Computed values

TS for gas-phase activation of SiH₂Cl₂ by Rh(CH₂CHCH₂)(CO)₂ via oxidative addition to form RhH(CH₂CHCH₂)(SiHCl₂)(CO)₂, reaction path with spin multiplicity 1 by ωB97X-D3(BJ) → r(Si–H) for the bond being broken 1.69 Å, Mayer bond order of the breaking Si–H bond 0.54, Rh···Si separation in the nascent bond 2.43 Å, forming-bond Rh-Si Mayer BO 0.62, Rh···H separation in the nascent bond 1.67 Å, forming-bond Rh-H Mayer BO 0.44
aqueous HCl + Si(OH)₃(OSiF(OH)₂) reaction that gives SiFCl(OH)₂ + Si(OH)₄, purely implicit solvation in pure water, undissociated molecules at 1 M by DLPNO-CCSD(T)/CBS//B3LYP-D4 plus ωB97M-V/SMD solvation (remark: checked against only a few measurements) → free-energy change ΔG from reactants to products at 25 °C 21.2 kJ/mol
amorphous multicomponent oxide with In, Ga and Zn cations in a mole ratio of 1:1:2, O atom (bonded to 1 In, 1 Ga and 2 Zn at 1.90 to 2.48 Å), melt-quench model no. 5, without defects by r²SCAN with semicore states (remark: such values missed their lab check; a learned potential made the glass) → ¹⁷O quadrupolar coupling constant C_Q 2.94 MHz
a-SiO₂ with OH coverage of 4.1 nm⁻², surface Si atom (bonded to 4 O, and to C of the adsorbate; 1.4 Å below the adsorbate-free surface's top heavy atom) beside intact adsorbed 1,3-dimethylimidazol-2-ylidene, 0.69 nm⁻² coverage by r²SCAN+rVV10 (remark: one small patch, and a learned potential made the glass; the surface is metastable, as it has a lower form; at best metastable, as a reacted form is lower) → smallest bond length d(Si–O) 1.70 Å, d_max(Si–O) 1.73 Å, surface–adsorbate Si–C bond length 1.95 Å
InF3(01-12), reaction In* + 3 F* + 2 HI(g) → In vacancy + InFI2(g) + 2 HF(g) at a top In atom (originally bonded to 6 F), 1.17 nm² cell by RPBE//r²SCAN+rVV10 (remark: r2SCAN+rVV10 missed its lab check on which materials etch) → overall reaction energy per atom removed 1.47 eV
amorphous In-Ga-Zn oxide (In:Ga:Zn = 1:1:4), Zn atom (bonded to 4 O; 2.36 Å from the defect) at interstitial H (charge -1; as a hydroxyl; nearest metals Zn at 2.4 Å, Zn at 2.4 Å, Ga at 3.1 Å, In at 3.4 Å and Ga at 3.4 Å) by LAK on r²SCAN geometries (remark: such values missed their lab check; a learned potential made the glass; metals trap two of the electrons, and in HSE06 such forms are almost never as stable as charge +1) → C_Q(⁶⁷Zn) 25.3 MHz
the reaction PF3* → PF2* + F* on Si-terminated MnP-type RhSi(011) (axes b < a < c) by rev-vdW-DF2 (remark: this method missed its lab check) → E_TS − E_IS, with the adsorbed reactant as initial state 0.46 eV, apparent activation barrier, referenced to the gas-phase reactant -0.71 eV
F on O's site in amorphous In-Ga-Zn oxide (In:Ga:Zn = 1:3:6), at an O site originally bonded to Ga at 1.93 Å, Zn at 1.96 Å, Zn at 1.99 Å, Zn at 2.05 Å, Fermi level at the conduction band minimum, against ½F2 and ½O2 by r²SCAN (remark: a learned potential made the glass; not checked against measurements; one site in one model; in a larger cell the conduction band may take its electrons) → formation energy in charge state -1 1.32 eV
monoclinic HfO₂, Nᵢ, charge +3, atom: Hf with 7 O at 1.99 to 2.30 Å and 1 N at 2.67 Å, 2.7 Å from the defect by r²SCAN ΔSCF (remark: such values missed their lab check, which had only other elements; the frozen core may make Hf's shifts 10 to 20% too large) → ΔBE(Hf 4f) vs. defect-free bulk 1.01 eV, initial-state Hf 4f binding-energy shift with respect to the pristine crystal 1.03 eV, core-hole screening component of the hafnium 4f XPS chemical shift vs. the defect-free crystal -0.02 eV
otherwise H-covered Si(110), band of the bend of SiH bonded to three Si (2 modes per cell) at the reacting site after the step Si2H6(g) → Si2H5* + H* (at two bonded surface atoms (bare Si and bare Si)), 1.3 nm² cell by PBEsol (remark: not checked against measurements; the product may have lower forms; rough, from few k-points) → in-plane IR intensity per cell (x + y) 540 km/mol
RhCl(PF₃)* fragmentation step giving RhCl* + PF₃* on an Rh(211) slab by optB88-vdW//rev-vdW-DF2 (remark: the same calculation in rev-vdW-DF2 missed its lab check) → E_TS − E_IS, with the adsorbed reactant as initial state 0.36 eV
hydrolysis of the Si-O bond in SiF₃-OB(OH)₂ (a borosilicate glass cluster model) by water in aqueous solution, +3 explicit H2O, pure H2O, associative by DLPNO-CCSD(T)/CBS//B3LYP-D4 plus ωB97M-V/SMD solvation (remark: this method missed its lab check) → maximum Gibbs energy rise from the reactants or any minimum to a later transition state at 25 °C 34.8 kJ/mol, common logarithm of the transition-state theory (TST) rate per bond per second in pure water at 25 °C 6.7
β-Si3N4(0001) with 6.0 NH2 and 6.0 NH per nm², reaction N-H* + Sn(NMe2)4 → N-Sn(NMe2)3* + HNMe2 (first ligand exchange), 1.50 nm² cell by ωB97M-V//r²SCAN+rVV10 (remark: not checked against measurements; includes a rearrangement after desorption) → desorption energy E_des (gaseous product) -0.33 eV
gaseous GaCl(AsH3), name: (arsine)chlorogallium by ωB97X-D3(BJ) → R_Ga–Cl 2.250 Å, R_Ga–As 3.159 Å, ∠As–Ga–Cl 75 deg
wurtzite GaN co-doped with Zn (25% of cation sites) and Ti (25% of cation sites), zero stress, single Ga₂₄Zn₁₂Ti₁₂N₄₈ SQS, lowest-energy unconstrained switching path found, 48 f.u. reversed by r²SCAN+rVV10 → V‡ per cation site 23.81 Å³, lattice parameter ratio c/a of the transition-state structure 1.619, calculated electronic band gap (at the transition state) 1.46 eV
Ir(111), with a quarter layer of O in fcc hollows (2×2), surface O atom (bonded to S of the adsorbate; 1.5 Å above the adsorbate-free surface's top heavy atom) beside reacted SF4 (split into F2OS (with O from the slab, on Ir) and 2 × F (on Ir)), coverage 0.98 per nm² by r²SCAN+rVV10 (remark: other products may be lower) → surface–adsorbate O–S bond length 1.43 Å
(Ga, Ta)-codoped t-Hf₀.₅Zr₀.₅O₂ (P42/nmc) with dopants on 6.25% and 6.25% of cation sites, respectively, stress-free, Hf₁₄Zr₁₄Ga₂Ta₂O₆₄ SQS supercell, one configuration by LDA (remark: the same calculation in r2SCAN+rVV10 missed its lab check; the cell is held, and may deform if free; functionals disagree widely) → direction-averaged clamped-strain static permittivity 54.0, lowest principal static κ at fixed strain 19.3, intermediate principal static dielectric constant at constant strain 65.9, maximum principal static dielectric constant, strain-clamped 76.7
Si-Si bond oxidation by peracetic acid in water (Si cluster model SiH₂(OH)-Si(OH)₃), extra explicit H2O: 3, etchant: 1 mol/L, reaction type: multistep oxidation by ωB97M-V/C-PCM//B3LYP-D4 (remark: this method missed its lab check; the change with temperature is unreliable) → log₁₀(k_TST/s⁻¹) per bond (80 °C, [etchant] = 1 M) -1.8
gas-phase dissociative electron attachment e⁻ + GaHMe → GaH⁻ + CH3 by PBE0-D3(BJ)//ωB97X-D3(BJ) (remark: not checked against measurements) → thermodynamic threshold energy at 0 K 1.32 eV
reaction Co(acac)3(g) + 2 SiHCl3(g) + 3/2 H2(g) → CoSi(s) + SiCl4(g) + 6 C2H4(g) + 3 CO2(g) + 2 HCl(g), acac: acetylacetonate by ωB97M-V with measured sublimation enthalpies and rev-vdW-DF2's formation energy of the solid (remark: this method missed its lab check) → enthalpy of reaction at 298 K 3.35 eV
the Σ7 (111) twist grain boundary in fluorite CoSi2 by r²SCAN (remark: not checked against measurements) → γ_GB 1.186 J m-2, area-normalized excess volume -0.06 Å
bromellite (BeO), vanadium incorporated on the Be sublattice by G0W0@r²SCAN + r²SCAN relaxation energies (remark: less sure for a partly filled d or f shell; an unsure finite-size correction; the host's gap may be too narrow; a doubtful quasiparticle; not converged with the cell's size; not checked against measurements) → transition level ε(3+/2+) measured from the VBM 1.51 eV
InAs, Mgᵢ by HSE06 + a hydrogenic model with r²SCAN's band mass (remark: a lower state may be missing; spin-orbit coupling matters here, and is left out; this method missed its lab check) → transition level ε(2+/1+) measured from the VBM 0.42 eV, transition level ε(2+/1+) measured down from the CBM 0.01 eV, transition level ε(1+/0) measured from the VBM 0.43 eV, transition level ε(1+/0) measured down from the CBM 0.00 eV
free-standing (100) film of 2 cation layers cut from body-centred tetragonal (P42/mnm) GaN, indices defined for lattice constants 5.5, 5.5, 3.2 Å, nothing adsorbed by LDA on r²SCAN+rVV10 geometries (remark: not checked against measurements) → surface energy γ (mean of both faces) 1.18 J m-2, total energy with respect to the bulk wurtzite structure (space group P63mc) 764.3 meV per cation, energy of the crystal that it was cut from relative to the bulk wurtzite (P63mc) phase 124.9 meV per cation, absolute value of the vacuum-level discontinuity across the film 0.00 eV